Computed values

According to DFT-r2SCAN, NaGaH2 (Pnma) has a calculated smallest valence-to-conduction band separation at the same k-point of 1.55 eV. According to DFT-r2SCAN, TlAuF2 (I4/mcm, tetragonal) has a magnetic moment of 0.0 μ_B/atom. At the r2SCAN+U level, Li11Mn2Rh7O20 (P-1, triclinic) shows a D_calc of 5.60 g/cm3 and a formation energy with respect to competing phases of 16 meV/atom. According to r2SCAN+U, Na2Ni3O6 (Cm, monoclinic) has an E_form of -1.2 eV per atom. According to DFT-HSE06, RbBi2F7 (C2/m, monoclinic) has a calculated E_g of 5.9 eV. At the DFT-r2SCAN level, Ba5PdCdPb (Fmmm, orthorhombic) shows a D_calc of 5.61 g/cm3 and an atomization energy per atom of 2.76 eV per atom. At the DFT-r2SCAN level, Ba3Sr6Pd (P-1) shows an atomic volume of 54 Å3/atom. At the r2SCAN+U level, Cs2KFeF6 (P4/mmm) shows a D_calc of 4.19 g/cm3 and a formation energy with respect to competing phases of 104 meV/atom.